Simulation summary

| formula | space group | system | method | ionization energy [eV] |
|---|---|---|---|---|
| (112̄0)-oriented LaAlH₆ surface | #166 | terminated by 2 H over LaAlH₂, from the bulk band edges | HSE06 | 6.36 |
| (001)-oriented aluminium thiophosphate surface | #16 | terminated by 2 S over AlP and 2 S, from the bulk band edges | HSE06 | 6.81 |